Formula  Space group  Case  Method  Remark  Magnetic moment [μB/atom]  observed
CeAuOS  Cmme  +5.4% shear strain between [010] and [001]  HSE06 hybrid DFT  -  0.2  -
Co5Pd4Ni  P3m1  -1% uniaxial strain along [1-100]  DFT (PBEsol)  doubtful  1.1  -
CoPdAu<sub>2</sub>In  P3m1  uniaxial strain ∥ [0001]: +2%, transverse dimensions constant  HSE06 hybrid DFT  -  0.0  -
Sr2Cr3O3S2  Pbam  -  r2SCAN meta-GGA  -  1.2  -
VCu<sub>8</sub>  I4/mmm  -  HSE06 hybrid DFT  not the ground state  0.3  -
Na2RuBr6  R-3  -  HSE06 hybrid DFT  -  0.2  -
Li4FeP2  Immm  -  vdW-DF2  -  0.4  -
CoCu<sub>3</sub>  Cmcm  up-up-down-down spin configuration  DFT (PBEsol)  -  0.0  -
MnB<sub>4</sub>  Immm  -  v2-sregTM  -  0.1  -
FePt<sub>4</sub>Zn  P4/mmm  ε<sub>biax</sub> = -4.5% in the (001) plane, all other strains zero  SCAN+rVV10  -  0.6  -
MgCo4Zn3  P4/mmm  -  r2SCAN+SOC  -  0.8  -
Ta2MnPd9  I4/mmm  -2.4% uniaxial strain along [100]  r2SCAN meta-GGA  not the ground state  0.4  -
Ba2FeNbO6  Fm-3m  -  HSEsol  -  0.5  -
Fe<sub>2</sub>Pt  C2/m  -  DFT (PBEsol)  -  1.9  -
Co<sub>2</sub>GaGe  Fm-3m  -  HSE06 hybrid DFT  -  0.5  -
Fe5CoMn6  Immm  -  DFT (PBEsol)  doubtful  0.1  -
TiVO<sub>4</sub>  Pmn2<sub>1</sub>  -  HISS  -  0.2  -
Mn2IrCo2PdGa2  P-4m2  +2.4% biaxial strain in the (001) plane, other dimensions held  BEEF-vdW  -  1.2  -
CdMnSSe  Pmm2  AFM, alternating (010) planes  SCAN+rVV10  -  0.0  -
Mn<sub>3</sub>MoO<sub>6</sub>  R-3  -  r2SCAN meta-GGA  -  1.5  -
Cr2NbVO8  P2/m  -  DFT (PBEsol)  -  0.5  -
Rb<sub>2</sub>AgRuF<sub>6</sub>  Fm-3m  -  HSE06 hybrid DFT  -  0.1  -
Ni<sub>5</sub>Cu<sub>3</sub>  Cmmm  -  WC  -  0.2  -
NiPtAgCuTi4  Pmm2  -  SOGGA  -  0.0  -
TiCo7  P-6m2  -  DFT (PBEsol)  doubtful  1.0  -
rutile VO<sub>2</sub>  -  -  HLE17  -  0.3  -
ZrNbMn<sub>4</sub>  F-43m  parallel (FM) spin order  GAM  -  0.9  -
CrBiO<sub>3</sub>  Pm-3m  at the lattice parameters of TiBiO<sub>3</sub>  TASK  -  0.6  unstrained CrBiO3 (C2/c): saturation moment per atom = 0.01 μB (in a saturating field, approximate weak net moment of antiferromagnet, below 120 K)
Fe<sub>3</sub>Ni<sub>5</sub>  P4/mmm  -  DFT (PBEsol)  -  1.3  -
CsTmS<sub>2</sub>  R-3m  ε<sub>biax</sub> = +2% in the (0001) plane, all other strains zero  LDA (VWN)  -  0.5  -
CaScMn<sub>2</sub>Ge<sub>2</sub>  P-3m1  ↑↑↓  BEEF-vdW  -  0.4  -
FeRh2In  P4/mmm  spins up-up-down  MS0  -  0.4  -